Computed values

Within anisotropic Eliashberg theory in r2SCAN, CaNi4In6 intermetallic [P-6m2, no. 187] (spin-orbit: if heavy) is found to have an anisotropic Eliashberg Tc with the r2SCAN functional (incl. SOC correction, if any) of 0.0 K.
Cd2Sn3O8 (cadmium tin oxide) [C2/m, no. 12] was studied in r²SCAN, where its ΔEf equals -1.66 eV/atom.
SrZnO2 (strontium zinc oxide) [Pnma, no. 62] was studied in r²SCAN (remark: without LO-TO splitting), where its highest phonon wavenumber at q = 0 (without LO–TO splitting) equals 652 cm^-1.
Experimentally, P2SnZn (I-42d) has an electronic permittivity of 8.08 (chalcopyrite, 300 K). chalcopyrite P2SnZn was studied in r2SCAN with independent particles and HSE06's gap, where its polarization-dependent absorption edge shift equals 0.01 eV, its IPA optical dielectric constant equals 9.84, its photovoltaic efficiency limit for an absorber thickness of 500 nm equals 26.2 % and its α at λ = 589 nm equals 3.54 per μm.
Within phonons alone in r2SCAN, at 300 K, Zr3Pd4Si4 [Immm] is found to have an electronic mean free path ℓ at T = 300 K from r²SCAN, with any spin–orbit coupling correction included of 16.4 nm and an intrinsic (phonon-limited) resistivity ρ at 300 K of 47.36 μΩ·cm.
LiCa3Zr3TaO12 [P21] was studied in r²SCAN, where its shear modulus equals 86 GPa and its Young's modulus (Y) equals 218 GPa.
Within r²SCAN, C3Si2Ti5 [R-3m, no. 166] is found to have an intraband plasma energy at the r2SCAN level of 4.04 eV, a r2SCAN resistivity of a square wire of width 8 nm at 300 K of 27.3 μΩ·cm, an electrical resistivity due to phonon scattering at 77 K, calculated with Ziman's formula and the r2SCAN functional of 2.08 μΩ·cm, an electron transport lifetime τtr at 300 K (Drude model, r2SCAN) of 16.3 fs, a r2SCAN phonon-limited TCR at 300 K of 0.412 % per K and a maximum-to-minimum directional resistivity ratio from the r²SCAN functional of 3.20.
The (001) facet of Ca2CoRu3Si4 (calcium cobalt ruthenium silicide) [P-4m2, no. 115] (no spin) was studied in r²SCAN, where its γ_surf equals 1.21 J m⁻².
Within Boltzmann equation in the hybrid HSE06, with Mo's mass set to 127.6, double perovskite Ba2MnMoO6 (temperature: 300, mass of: Mo, mass: 127.6) (remark: without scattering by spins) is found to have an average lattice thermal conductivity at 300 K from the Boltzmann transport equation (HSE06, mass of one element changed) of 3.30 W/(m K), a lattice thermal conductivity along the most conductive direction at 300 K from the Boltzmann transport equation (HSE06, atomic mass of one element changed) of 3.30 W/(m K), a lattice thermal conductivity along the least conductive direction at 300 K (BTE, HSE06, atomic mass of one element changed) of 3.30 W/(m K), a lattice thermal conductivity anisotropy ratio κ_max/κ_min at 300 K (BTE, HSE06, one element's mass changed) of 1.00, an isotopically pure κ_lat at 300 K (orientational average, phonon BTE, HSE06, mass substitution on one element) of 3.32 W/(m K) and a κ_lat(300 K) along the a axis from the BTE with HSE06 force constants and mass substitution on one element of 3.30 W/(m K).
NiPd4Al intermetallic [Cmmm, no. 65] was studied in r²SCAN, where its calculated density equals 10.18 g/cm³, its energy relative to competing phases equals 6 meV/atom, its E_coh equals 4.55 eV/atom and its N(EF) equals 0.51 per eV per atom.
Within r²SCAN, MoGaGe (molybdenum gallium germanide) [Fdd2, no. 43] is found to have a mean atomic volume of 15.1 Å^3/atom.
O2SeY2 [P-3m1, no. 164] was studied in HSE06, where its BTE-calculated a-axis lattice thermal conductivity κL at T = 300 K at the HSE06 level equals 14.75 W/(m K), its bb component of the lattice thermal conductivity tensor at 300 K (BTE with HSE06 force constants) equals 14.75 W/(m K), its HSE06 lattice thermal conductivity κ_lat in the c direction at 300 K from the phonon Boltzmann equation equals 12.86 W/(m K), its mean free path above which phonons carry half of the heat at 300 K (Boltzmann transport, HSE06) equals 36.8 nm, its directionally averaged lattice thermal conductivity κL of the isotopically pure crystal at 300 K from the HSE06 phonon BTE equals 14.71 W/(m K) and its 4ph share of heat-carrying phonon scattering at T = 300 K in HSE06 equals 5.12 %.